First-principles data

r2SCAN meta-GGA predicts that Ta6MnAl6 (R-3m) has a DOS at E$_{F}$ with SOC of 0.37 per eV per atom and a cohesion energy calculated with SO coupling of 5.71 eV atom⁻¹.
r2SCAN meta-GGA predicts that IrPa$_{3}$Cs$_{2}$O$_{12}$ (C2/m, no. 12) has an energy separation to the next valence band of the same spin of 0.00 eV.
r2SCAN meta-GGA predicts that PdRhCa (Imma, no. 74) has a V$_{zz}$(Pd) of -8.26 ×10²¹ V/m², an electric field gradient asymmetry η at the palladium nucleus of 0.34, an unsigned quadrupole coupling constant (QCC) of Pd of 132 MHz and a highest zero-field quadrupole resonance frequency of the Pd nuclei of 38.7 MHz.
r2SCAN meta-GGA predicts that BiSn$_{3}$Nb$_{12}$ (Pmmm, no. 47) has a formation energy of -0.18 eV atom⁻¹.